Calculated properties

Calculations on ZnCoAl₄O₈ (space group F4̄3m, cubic) with DFT-PBEsol yield a ΔH_f of -2.54 eV/atom. With DFT-r2SCAN, we obtain for Y₅N (space group R3̄m, rhombohedral) a ΔH_f of -0.59 eV/atom.